Calculated properties

Q: What does r2SCAN on HSE06 geometries give for N on O's site next to N on O's site in MgO in Fm-3m (charge +3, spin 1/2, about C2v symmetry, nucleus: Mg with 5 O at 1.97 to 2.13 Å and 1 N at 2.17 Å, 2.17 Å from the atom with the most spin, mean of 2 alike) (remark: the isotropic part lacks core polarization)?
A: The isotropic hyperfine constant a(²⁵Mg) is -5.90 MHz and the ²⁵Mg axial hyperfine parameter b (A∥ = a + 2b) is -1.11 MHz.